At the r²SCAN+rVV10 level, a surface Zn atom (bonded to 4 O; 1.3 Å below the adsorbate-free surface's top heavy atom) beside the adsorbed product of the step O-H* + GaCl3 → O-GaCl2* + HCl on hydroxylated wurtzite ZnO(0001) surface with 5.6 OH per nm² in bridge sites (surface coverage 0.92 nm⁻²) (remark: the slab has an unscreened polarization field; the product may have lower forms) shows a smallest bond length d(Zn–O) of 1.97 Å and a longest Zn–O bond length of 2.10 Å.